Calculated properties

PET-OMat-S+D3(BJ) (machine-learned potential) gives Hf<sub>2</sub>N<sub>2</sub>ClBr [#160] a K<sub>0</sub> of 48 GPa.
MACE-MPA-0 (machine-learned potential) predicts that CaZn2AsSb [P3m1] has a K<sub>0</sub> of 48 GPa.